Computed values

strontium titanium trioxide (Pm3̄m, #221), cubic perovskite, (110)[11̄0] shear, remaining stress components relaxed / r2SCAN (remark: in r2SCAN the structure is unstable, or nearly so, even before it's strained) / interatomic distance of the most elongated Ti-O neighbor pair at 0% applied shear strain 1.953 Å / interatomic distance of the most elongated Ti-O neighbor pair at 1.4% applied shear strain 1.967 Å / interatomic distance of the most elongated Ti-O neighbor pair at 3.5% applied shear strain 1.989 Å / interatomic distance of the most elongated Ti-O neighbor pair at 7% applied shear strain 2.030 Å / interatomic distance of the most elongated Ti-O neighbor pair at 10.5% applied shear strain 2.073 Å / interatomic distance of the most elongated Ti-O neighbor pair at 14% applied shear strain 2.121 Å